DFT results

[mBEEF] Cr4TiSe8 (chromium titanium selenide) (P-3m1): mean density of states in a window of roughly ±0.4 eV centred on E_F = 0.284 states/eV per atom, spin polarisation near the Fermi level = 43.20 %, maximum atom-resolved spin moment = 3.056 μ_B
[DFT (r2SCAN)] Sn4STe3 (R3m): G_VRH = 11.75 GPa, VRH-averaged elastic modulus E = 29.02 GPa, c11 = 51.83 GPa, c12 = 10.01 GPa, c13 = 13.24 GPa, c33 = 15.38 GPa
[MACE-MPA-0 (machine-learned potential)] Bi6O8Se (R-3): average volume per atom = 19.3 Å^3/atom
[DFT (PBEsol)] BaScTe2F (P4/mmm): frequency of the lowest Γ-point optical mode (negative values denote imaginary frequencies) = 44.02 cm^-1
[DFT (r2SCAN)] FeCoPd6 intermetallic (P4/mmm), at 5 gigapascals: magnetic moment = 0.95 μB per atom
[DFT (PBEsol)] LiHoO2 (R-3m): average volume per atom = 11.8 Å^3/atom
[SCAN] hR24-WB3 (R-3m): mean density of states in a window of roughly ±0.2 eV centred on E_F = 0.089 states/eV per atom
[DFT (r2SCAN)] LaYbSe2S (Cmc2_1), +2.25% axial strain in the [010] direction: m_e* = 0.56 m_e
[DFT (PBEsol)] Ta3Cr5 intermetallic (Cmmm), +3% axial strain in the [010] direction: average volume per atom = 13.7 Å^3/atom
[PET-OMat-S (machine-learned potential)] LaLuNi4Ga2 intermetallic (P-6m2) (remark: without LO-TO splitting): maximum zone-center phonon frequency (no LO-TO splitting) = 241 cm^-1
[hybrid DFT (HSE06)] Li4OBr2 (I4/mmm), -1% biaxial strain in the (110) plane: calculated lowest direct band-gap energy E_dir = 6.290 eV, direction-averaged hole mass m_h (harmonic mean) = 1.763 m_e
[DFT (PBEsol)] LuCu6O8 (Fm-3m): K_0 = 146 GPa
[BEEF-vdW] Al3MoC4 (R-3m): mean density of states in a window of roughly ±0.2 eV centred on E_F = 0.410 states/eV per atom
[SCAN+rVV10] BaBi2Al2O7 (barium bismuth aluminum oxide) (R32): calculated lowest direct band-gap energy E_dir = 3.813 eV
[DFT (LDA)] SO2 (Aea2): m_e* = 1.61 m_e
[PET-MAD-S 1.6+D3(BJ) (machine-learned potential)] Na2TeF6 (P-31m), P-31m ordering, 33% unlike pairs: average volume per atom = 12.4 Å^3/atom
[B3LYP] alpha-SeO2, [110], [001] shear strain component = +6.75%: calculated lowest direct band-gap energy E_dir = 5.583 eV, median energy of optical transitions = 8.936 eV
[WC] Ni5PdIn2 intermetallic (I4/mmm): magnetic moment = 0.17 μB per atom
[MS0] UPt2In intermetallic (Fm-3m) (remark: not the ground state): E_f = -0.46 eV atom⁻¹
[DFT (r2SCAN)] NiAlSn intermetallic (F-43m), lattice fixed to that of NiAlGe: K_0 = 233 GPa
[hybrid DFT (HSE06)] RhCoNi2Cu2 intermetallic (Cm) (remark: doubtful: it includes the strain energy of another functional's geometry): E_f = -0.01 eV atom⁻¹
[DFT (PBEsol)] delafossite AgAlO2 (R-3m): K_0 = 171 GPa
[DFT (PBEsol)] SrCr2O5 (strontium chromium oxide) (P2_1/m): G_VRH = 40.39 GPa, VRH-averaged elastic modulus E = 101.5 GPa, maximum zone-centre phonon frequency ω_max of the modelled cell = 871.1 cm^-1, maximum atom-resolved spin moment = 1.483 μ_B, Poisson's ratio ν_H in the Hill approximation = 0.257, polycrystalline longitudinal sound velocity = 5.257 km s⁻¹
[hybrid DFT (HSE06)] M-GdNbO4, -1% axial strain in the [010] direction: direction-averaged hole mass m_h (harmonic mean) = 1.575 m_e, maximum atom-resolved spin moment = 6.940 μ_B